## CdSnO2, 2D form
HSE06@PBE results
CBM depth below vacuum: 3.18 eV

## ordered Ge0.125Si0.875 (space group #146), ε_biax = -1.5% in the (0001) plane, all other strains zero
GFN1-xTB (tight binding) results
DOS near EF (about ±0.2 eV): 0.141 states/eV per atom
total energy per atom referenced to zero strain: 5.292 meV/atom
mean biaxial stress (tension positive): -2.762 GPa

## Hf2CrN3 (space group #15)
MACE-MPA-0 (machine-learned potential) results
modulus of rigidity (Hill average): 97.10 GPa
Young's modulus (Voigt–Reuss–Hill average): 252.5 GPa
Poisson's ratio (Voigt–Reuss–Hill average): 0.300
longitudinal sound speed in the polycrystalline material: 5.413 km s⁻¹
polycrystalline transverse sound velocity: 2.892 km s⁻¹
Debye temperature from elastic constants: 435.8 K

## Ta8Nb2C5 (space group C2/m)
r2SCAN results
remark: doubtful: it includes the strain energy of another functional's geometry
ΔEf: -0.71 eV atom⁻¹

## HfTiC (space group #160), biaxial ε∥ = +0.5%, (0001) plane
MACE-MPA-0 (machine-learned potential) results
total energy per atom referenced to zero strain: 0.777 meV/atom
mean biaxial stress (tension positive): 1.680 GPa

## Si4GeC3 (space group #8)
PBEsol+D3(BJ) results
DOS near EF (about ±0.2 eV): 0.142 states/eV per atom

## ZrGeCl6 (space group #162)
r2SCAN results
theoretical smallest direct gap: 2.770 eV

## LiGe2N3 (space group #36)
PBEsol results
lowest ω_opt(Γ) (< 0 if imaginary): 158.5 cm-1
average high-frequency dielectric constant: 5.193
direction-averaged n(0): 2.279